tetragonal MgPt₂Sn₃ intermetallic (I4̄2d, no. 122), (110) surface plane
functional: GGA-PBEsol
work function φ: 4.43 eV

orthorhombic LiCaCu₂Al₂ intermetallic (Cmmm, no. 65), (201) surface plane
functional: GGA-PBEsol
work function φ: 3.71 eV

monoclinic titanium niobium gallium germanide Ti₃NbGaGe₇ (C2, no. 5), (100) surface plane
functional: r²SCAN
work function φ: 4.31 eV

orthorhombic ScNiAl intermetallic (Imma, no. 74), (301) surface plane, non-spin-polarized
functional: r²SCAN
work function φ: 3.58 eV

orthorhombic Y₂Mn₃Al₉ intermetallic (Cmcm, no. 63), (010) surface plane
functional: r²SCAN
work function φ: 3.60 eV

orthorhombic KCuTiSe₂S (Cmcm, no. 63), (011) surface plane
functional: r²SCAN
work function φ: 4.51 eV

hexagonal ScGa₃ intermetallic (P6₃/mmc, no. 194), (101̄0) surface plane
functional: r²SCAN
work function φ: 3.65 eV

tetragonal niobium nickel thallium antimonide Nb₂Ni₈TlSb₂ (I4/mmm, no. 139), (001) surface plane, non-spin-polarized
functional: r²SCAN
work function φ: 2.97 eV

La2SnO (P4/nmm), (001) surface
functional: r²SCAN
work function φ: 3.35 eV

orthorhombic vanadium cobalt boride VCoB₃ (Cmcm, no. 63), (170) surface plane, non-spin-polarized
functional: GGA-PBEsol
work function φ: 4.97 eV

triclinic lithium aluminum oxide Li₁₂Al₁₃O₂₆ (P1̄, no. 2), (001) surface plane
functional: r²SCAN
work function φ: 4.01 eV

trigonal V₂W intermetallic (P3̄m1, no. 164), (011̄1) surface plane
functional: r²SCAN
work function φ: 4.92 eV